Simulation summary

Calculations on MoOCl4 adsorbed on a full inhibitor layer of acetic acid (bound by AcOH + OH* → C2H3O2* + H2O; 3.4 per nm²), less one molecule per cell, on amorphous SiO2 surface with an OH density of 4.1 nm⁻² (surface cell area 1.45 nm²) with HSE06-D3(BJ)//r²SCAN+rVV10 (remark: not checked against measurements; one patch of a glass that a learned potential made; the slab has a lower form) yield a ΔE_ads for the molecularly adsorbed state (negative = stable) of -0.98 eV.